{"compound": "Pca2₁ ZrO₂ with 3.12% Be on cation sites, compensated by vacancies on 1.56% of O sites", "system": "(001) film at -2% biaxial strain, one quasi-random Zr31BeO63 cell, single domain, axis 1 the long one and 3 along the polarization as counted from fluorite", "method": "r2SCAN", "remark": "not checked against measurements; functionals disagree widely", "d33,eff of a clamped film along the film normal [pm/V]": -4.36}
{"compound": "SiOCH model surface of methylated a-SiO₂ (2.8 Si-CH₃/nm², 1.4 OH/nm²)", "system": "reaction OH* + PhSH → SPh* + H2O (PhSH = benzenethiol), 1.45 nm² cell, gas at 10 Pa", "method": "transition-state theory on r2SCAN+rVV10", "remark": "this method missed its lab check on sticking probabilities; one patch of a glass that a learned potential made; the slab may have a lower form", "Arrhenius activation energy of the surface reaction starting from the adsorbed state at 250 °C [eV]": 1.76, "log10 A (s⁻¹), reaction from the adsorbed state, 250 °C": 11.8, "decadic logarithm of the rate coefficient in s⁻¹ for reaction out of the adsorbed state at 250 °C": -5.2, "log10 of the rate constant of the reverse reaction in s⁻¹ at 250 °C": 4.0, "log10 of the reactive uptake coefficient at 250 °C": -15.6}
{"compound": "a (110) superlattice of rock-salt MgO and BeO", "system": "5 and 1 cation planes in turn, stress-free, space group Pm, pseudocubic axes a ≤ b", "method": "PBEsol", "remark": "not checked against measurements", "lattice parameter a [angstrom]": 4.164, "lattice constant b [angstrom]": 4.164, "c lattice parameter [angstrom]": 4.237, "V per formula unit [Å^3]": 18.36, "maximum lattice angle deviation from 90° [degrees]": 1.0}
{"compound": "amorphous TiO2 with 4.1 OH per nm²", "system": "dimethylbis(methylcyclopentadienyl)hafnium adsorbed, 1.46 nm² cell, gas at 10 Pa", "method": "transition-state theory on HSE06-D3(BJ)//r2SCAN+rVV10", "remark": "not checked against measurements; one patch of a glass that a learned potential made", "log10(equilibrium coverage) of the molecularly adsorbed species at 250 °C, as a fraction of sites and with reactions neglected": -0.7}